DFT results

r2SCAN meta-GGA predicts that AgSrZn2 (#160) has a states at the Fermi level of 0.49 per eV per atom. r²SCAN+rVV10 gives CoS (C2/m) a states at the Fermi level of 0.46 per eV per atom. r2SCAN meta-GGA gives Al8Fe3Ir4 (#221) a states at the Fermi level of 0.34 per eV per atom. r²SCAN+rVV10 predicts that AmIO (#129) has a states at the Fermi level of 0.30 per eV per atom.